[MS2] AsB4N3 (Pmm2, no. 25): density of states within about 0.4 eV of the Fermi energy = 0.015 states/eV per atom
[HSE06@PBE] AlGa3O8Zn2 (R-3m, no. 166), neutral O vacancy defect (next to 3 Ga and 1 Zn), 28-atom host supercell: calculated maximum bandgap in the neighbourhood of the Fermi energy = 2.397 eV, calculated occupied-unoccupied gap = 2.397 eV
[PET-OMat-S (machine-learned potential)] GeSi2 (I-4m2, no. 119), neutral Si vacancy defect (next to 4 Ge), 30-atom cell, Si-rich growth conditions: formation energy E_f = 2.7 eV
[GGA-PBE] IrAl (P3m1), neutral C interstitial, under -3% of biaxial strain in the (0001) plane, 32-atom cell: maximum host-atom displacement = 0.189 Å
[GGA-PBE] MnOsVZr (F-43m, no. 216) (remark: doubtful): density of states within about 0.2 eV of the Fermi energy = 0.304 states/eV per atom
[GGA-PBEsol] Fe3Ni3Pt2 (P-4m2, no. 115) (remark: doubtful: it includes the strain energy of another functional's geometry): formation energy per atom = -0.1 eV/atom
[GGA-PBEsol] PtSeTe (P3m1): a = 3.915 Å, cell length c = 4.938 Å, density = 10.17 g/cm^3, mean nearest-neighbour (NN) spacing = 2.599 Å, shortest interatomic contact = 2.575 Å
[GGA-PBEsol] NiSiV (F-43m, no. 216), neutral vanadium vacancy defect, 24-atom host supercell: mean outward displacement of first-shell atoms from the defect site = 0.067 Å, maximum host-atom displacement = 0.067 Å
[GGA-PBE] O4RuW, (010)-oriented slab, ~14 Å slab cut parallel to {110} of the tetragonal parent structure, with Se occupying the outermost O sites: work function Φ = 4.7 eV
[HSE] Ga4TeSe3 (P3m1), neutral Se vacancy (site 2 of 3), 32-atom cell: calculated maximum bandgap in the neighbourhood of the Fermi energy = 0.534 eV, calculated occupied-unoccupied gap = 0.534 eV
[GGA-PBE] niobium iron antimonide half-Heusler, (1 1 0)-oriented surface, 6.3 Å slab (remark: doubtful): work function Φ = 4.1 eV
[HSE] Se2SnZn (R3m, no. 160), freestanding sheet, 2-layer stack: calculated Eg = 1.1 eV